Computed values

- monoclinic InAl5N6 in C2/m, #12: PET-OMat-S (machine-learned potential) average volume per atom 9.2 Å³ per atom
- trigonal ordered GaP0.5As0.5 in P3m1, #156, (11-20) face, film thickness 7.8 Å: PBEsol specific surface energy 0.66 J/m^2
- monoclinic Al3B5N8 in Cm, #8, neutral missing Al atom (site 1 of 3), calculated in a cell of 32 atoms: r2SCAN mean outward displacement of first-shell atoms from the defect site 0.041 angstrom, max. displacement of host atoms 0.167 angstrom
- rhombohedral Hg2AsI in R3m, #160: PET-OMAD-S (machine-learned potential) average volume per atom 33.2 Å³ per atom
- hexagonal niobium carbide in P6_3/mmc, #194, (10-10) face, film thickness 5.4 Å: r2SCAN E_vac − E_F 3.82 eV [measured: NbC (Fm-3m): work function 4.02 eV (298 K)]
- GaAu, (001)-oriented film, approximately 13 Å thick, with Zn on the outermost Ga sites: RPBE E_vac − E_F 4.03 eV
- Na6ZnSe3S in P63mc: PET-OMat-S (machine-learned potential) C44 12.09 GPa, Γ-point frequency of the computational cell's topmost phonon branch 266.1 1/cm, Na6ZnSe4–Na6ZnS4 mixing energy (P63mc endmembers as reference) 1.871 meV/atom, ν_VRH 0.312, polycrystalline P-wave velocity 3.778 km s⁻¹, aggregate shear-wave velocity V_S 1.976 km s⁻¹
- hexagonal ordered Ge0.75Si0.25 in P6_3mc, #186, (10-10) face, 10.3 Å layer with hydrogen surface passivation: HSE06 valence band maximum below the vacuum level 4.84 eV
- CdO in Fm-3m, Cr substituting for Cd, 6.25% Cr: HSE06 (remark: doubtful: the moment doesn't fit the electron count, so bands are partly filled on this k-mesh) calculated largest gap near E_F 0.414 eV, calculated ε(lowest unoccupied) − ε(highest occupied) 0.000 eV, cell spin magnetic moment 3.75 μB, largest atomic spin magnetic moment 2.906 μB [measured: undoped CdO (Fm-3m): optical gap 2.1 eV (mostly optical gaps, may exceed electronic gap)]
- A-type lutetium oxide in P-3m1, #164, (0001) face, film thickness 17.3 Å: PBE valence band maximum below the vacuum level 6.59 eV
- Zr2CAl MAX phase in P6_3/mmc, #194, (10-10) face, film thickness 8.5 Å: PBEsol specific surface energy 2.31 J/m^2
- L10 NiFe in P4/mmm, Cu substituting for Ni, 6.25% Cu: PBEsol density of states within about 0.4 eV of the Fermi energy 0.802 states/eV per atom, degree of spin polarisation around E_F -31.46 %, cell spin magnetic moment 50.2 μB, largest atomic spin magnetic moment 2.542 μB
- CdI2-type nickel dioxide, 2D sheet, 2L: LDA valence band maximum below the vacuum level 8.13 eV
- AlCu in P-6m2, (11-20) surface, 9.8 Å film: PBE nearest-neighbor distance averaged over all atoms 2.510 angstrom, distance between the top and bottom atomic planes of the slab 8.370 angstrom, shortest interatomic distance 2.465 angstrom
- SnGe in F-43m, Al substituting for Sn, 1 in 16: PBE (remark: doubtful) density of states within about 0.4 eV of the Fermi energy 0.119 states/eV per atom
- rhombohedral Ga2InScO6 in R3, #146: LDA E_f -2.56 eV/atom